We ran HSE06 fit to orders on Mn$_8$Ba$_8$O$_{21}$ (#6) (transition: Néel) and found that its mean-field Néel temperature by the fit to orders in HSE06 is 390 K, its Curie-Weiss temperature by the fit to orders in HSE06 is -317 K, its magnon bandwidth by the fit to orders in HSE06 is 45 meV and its magnon speed by the fit to orders in HSE06 is 11.5 km/s. We ran the Wannier-Mott model (on r2SCAN's masses and permittivity) on CdAg$_2$SiTe$_4$ (#121) and found that its binding energy of the exciton by the Wannier-Mott model is 0.010 eV and its radius of the exciton by the Wannier-Mott model is 75.1 Å.